Simulation summary

Compound, Space group, System, Functional, Remark, Highest Γ-point phonon frequency [cm-1]
intermetallic AgIr₂Sn₂, "P3̄m1, no. 164", -, HSE, without LO-TO splitting, 189
calcium tin lead telluride (Ca₃Sn₂PbTe₆), "C2/m, no. 12", -, SevenNet-0 (machine-learned potential), without LO-TO splitting, 126
intermetallic VPd₃Au₂, "Cmmm, no. 65", -, SevenNet-l3i5 (machine-learned potential), not the ground state; without LO-TO splitting, 187
AsSeBr, "P2₁/m, no. 11", -, DFT-LDA, without LO-TO splitting, 259
beryllium strontium arsenide (Be₂SrAs₂), "P3̄m1, no. 164", -, PET-MAD-S 1.6 (machine-learned potential), without LO-TO splitting, 472
lead germanide (Pb₃Ge₅), "Pmm2, no. 25", -, SevenNet-l3i5 (machine-learned potential), without LO-TO splitting, 221
BiSbAs₂, "R3m, no. 160", "uniaxial strain ∥ [11̄00]: +1%, transverse dimensions constant", r2SCAN+D3(BJ), without LO-TO splitting, 217
intermetallic Rh₂Ni₃, "Immm, no. 71", "(100) biaxial strain, ε_∥ = -1.5%, ε_⊥ = 0", GGA-PBEsol, without LO-TO splitting, 283